Computed values

BaSrGa4Te8 (space group C2), -0.75% uniaxial strain along [001]
functional: DFT (PBEsol)
cell parameter a: 10.63 Å
lattice parameter b: 8.310 Å
unit cell dimension c: 10.54 Å
D_calc: 5.571 g cm⁻³
mean nearest-neighbour (NN) spacing: 2.757 Å
distance from gallium to the closest atom in its first coordination shell: 2.640 Å